crystal; symmetry; functional; result
Co4MoNb5; P4/mmm, No. 123; r²SCAN; "a-axis length 3.197 Å; c 14.24 Å; density ρ 9.089 g cm⁻³; mean distance to the closest neighbouring atom 2.660 Å; shortest Nb nearest-neighbour distance 2.627 Å; longest Nb–neighbour distance in the first coordination sphere 3.197 Å"
Bi3SbSeTe5; Pm; HSE06+D3; "a-axis length 7.459 Å; unit cell dimension b 4.305 Å; c 10.57 Å; density ρ 7.373 g cm⁻³; mean distance to the closest neighbouring atom 3.014 Å; interaxial angle β in the conventional cell 103.6 deg"